Simulation summary

InMoF6 (R-3) / DFT-HSE06 / calculated smallest valence-to-conduction band separation at the same k-point 3.48 eV
LaGdCu2O4 (P-3m1) / DFT-HSE06 / calculated smallest valence-to-conduction band separation at the same k-point 3.93 eV
Tl4Ta2S11 (P-1) / DFT-HSE06 / calculated smallest valence-to-conduction band separation at the same k-point 2.19 eV / bandgap calculated with spin–orbit coupling (SOC) 2.09 eV / calculated direct band gap with SOC 2.14 eV
Yb3SbIBr2 (P4/mmm) / DFT-HSE06 / calculated smallest valence-to-conduction band separation at the same k-point 1.21 eV / bandgap calculated with spin–orbit coupling (SOC) 0.96 eV / calculated direct band gap with SOC 0.96 eV
C24H32N2O4 (P-1) / r²SCAN+rVV10 / calculated smallest valence-to-conduction band separation at the same k-point 2.70 eV
PbUSn2S6 (R3) / DFT-HSE06 / calculated smallest valence-to-conduction band separation at the same k-point 1.48 eV / bandgap calculated with spin–orbit coupling (SOC) 0.91 eV / calculated direct band gap with SOC 1.16 eV
Cd(XeF2)(BF4)2 (P21/c) / DFT-HSE06 / calculated smallest valence-to-conduction band separation at the same k-point 4.91 eV / bandgap calculated with spin–orbit coupling (SOC) 4.77 eV / calculated direct band gap with SOC 4.77 eV
Ba2Cu2UTe5 (C2/m) / DFT-HSE06 / calculated smallest valence-to-conduction band separation at the same k-point 1.17 eV
SrMnP2O7 (P21/c) / DFT-HSE06 / calculated smallest valence-to-conduction band separation at the same k-point 5.44 eV
Ag3Cl3F2 (Cm) / DFT-HSE06 / calculated smallest valence-to-conduction band separation at the same k-point 0.41 eV / bandgap calculated with spin–orbit coupling (SOC) 0.22 eV / calculated direct band gap with SOC 0.39 eV
CsHg2AlSe4 (I222) / DFT-HSE06 / calculated smallest valence-to-conduction band separation at the same k-point 2.31 eV / bandgap calculated with spin–orbit coupling (SOC) 2.25 eV / calculated direct band gap with SOC 2.25 eV
CrO3 (Pmc21) / DFT-HSE06 / calculated smallest valence-to-conduction band separation at the same k-point 3.14 eV / bandgap calculated with spin–orbit coupling (SOC) 2.96 eV; vs lab value: CrO3 (Ama2): band gap 2.0 eV, optical gap 2.0 eV (crystalline)
EuMnFeCmO6 (F-43m) / DFT-HSE06 / calculated smallest valence-to-conduction band separation at the same k-point 0.19 eV
AgPtO2 (C2/m) / DFT-r2SCAN / calculated smallest valence-to-conduction band separation at the same k-point 0.92 eV / bandgap calculated with spin–orbit coupling (SOC) 0.33 eV
pentahydrite (MgSO4·5H2O) / GW (G0W0@r²SCAN) / calculated smallest valence-to-conduction band separation at the same k-point 9.48 eV / VBM quasiparticle weight Z 0.82 / Z(CBM) 0.88
ordered InSb0.75P0.25 (Pmm2) / DFT-HSE06 / calculated smallest valence-to-conduction band separation at the same k-point 0.27 eV / bandgap calculated with spin–orbit coupling (SOC) 0.09 eV / calculated direct band gap with SOC 0.09 eV